Calculated properties

Task: estimate the r²SCAN+rVV10 result for KHg(CN)<sub>3</sub> [#4].
Answer: crystallographic density D<sub>x</sub> 3.50 g/cm^3, decomposition energy ΔE<sub>d</sub> (compound minus competing phases) 395 meV per atom and crystal binding energy relative to isolated atoms 4.72 eV atom⁻¹

Q: What does GGA-PBE give for CuMnS<sub>2</sub> [#33]?
A: The crystallographic density D<sub>x</sub> is 4.00 g/cm^3, the decomposition energy ΔE<sub>d</sub> (compound minus competing phases) is 76 meV per atom, the crystal binding energy relative to isolated atoms is 3.81 eV atom⁻¹ and the DOS(E<sub>F</sub>) is 0.42 per eV per atom.

Q: What does r²SCAN give for MgNiRhIn [#216]?
A: The largest site-resolved magnetic moment is 0.21 μ_B, the spontaneous magnetization is 0.05 T, the magnitude of the spin polarization at the Fermi level is 33 % and the energy of the lowest non-ferromagnetic order relative to the ferromagnetic state is 1 meV per magnetic atom.

Q: What does r²SCAN+rVV10 give for KRuO3 [R-3]?
A: The cell volume per atom is 14.3 Å^3/atom.